Computed values

Crystal & Case & Method & Remark & Result \\
\hline
gallium-doped rocksalt Zn$_{0.67}$Mg$_{0.33}$O, dopant site fraction 4.17%, compensating cation-vacancy site fraction 2.08% & zero external stress, random alloy modelled by one Zn$_{29}$Mg$_{16}$Ga$_2$O$_{48}$ SQS & PBEsol & not checked against measurements & a-axis lattice constant 4.244 Å \\
Si vacancy near the interface of nitrided SiO2 on Si0.75Ge0.25(110) strained to Si & 8.5 Å into Si$_{0.75}$Ge$_{0.25}$ from interface 1, local environment 3 Ge + 1 Si & HSE06 & one site in one model; shallow levels aren't counted & q(E$_F$ = E$_{VBM}$), Si$_{0.75}$Ge$_{0.25}$ 0.00 e; stable charge state for the Fermi level at the Si$_{0.75}$Ge$_{0.25}$ conduction band minimum -2 e \\
A-La$_2$O$_3$ & Al–F complex ($\mathrm{Al_{La}}$–$\mathrm{F_{O}}$), q = +1, O site (6 × La, 2.73 Å) & r2SCAN & such values missed their lab check, which had only other elements & initial-state contribution to the La 3d XPS binding-energy shift from the pristine crystal, averaged over 2 atoms 2.9 Å from the defect centre 0.37 eV; initial-state contribution to the La 3d XPS binding-energy shift from the pristine crystal, averaged over 2 atoms 3.3 Å from the defect centre 0.17 eV; initial-state La 3d core-level binding-energy shift relative to the perfect crystal (single atom 4.1 Å from the defect center, lower value of the 2 inequivalent sites at that distance) 0.13 eV; La 3d BE(defective) − BE(pristine), initial state only, single atom, higher-valued of 2 kinds of site at 4.1 Å from the defect centre 0.22 eV; La 3d binding energy shift relative to defect-free bulk in the initial-state approximation (single atom 4.3 Å from the defect centre) 0.08 eV; initial-state contribution to the La 3d XPS binding-energy shift from the pristine crystal, averaged over 2 atoms 5.0 Å from the defect centre 0.27 eV \\
otherwise clean AlN(10$\bar{1}$0) surface & reaction SiH2Cl2(g) + NH2* → NH(SiH2Cl)* + HCl(g) (exchange with a surface group; the two bonds swap partners) at a surface Al atom, H adsorbed on a neighboring N atom, simulation cell of 1.23 nm² & r2SCAN+rVV10 & not checked against measurements; the reference surface relaxed to a lower form; the surface rearranged as it relaxed & adsorption energy prior to reaction (negative values indicate binding) -3.27 eV; ΔE$_{rxn}$ (separated reactants → separated products) -0.04 eV \\